DFT results

| compound | symmetry | case | functional | result |
|---|---|---|---|---|
| fergusonite LuNbO₄ | C2/c, #15 | - | a fit to the RPA's screening (on r2SCAN's bands) | inverse screening length μ 1.49 Å⁻¹ |
| HfSe3 | P21/m | scheme: MBD-FI, parts: layers | HSE06+MBD-FI (on r2SCAN+rVV10's structures) | HSE06 exfoliation energy per unit area with many-body dispersion (MBD-FI) 17.1 meV Å⁻² |